Calculated properties

CoMnSe2 in P-4m2 by HSE06 → optical permittivity ε_opt 6.76, refractive index 2.60, birefringence 0.583, sub-gap reflectivity R 0.198, electronic polarisability 13.8 Å³ per formula unit
strontium orthostannate in Cmce by r2SCAN → optical permittivity ε_opt 3.64, phonon contribution to the static permittivity 14.2, refractive index 1.91, birefringence 0.018, sub-gap reflectivity R 0.097, electronic polarisability 11.6 Å³ per formula unit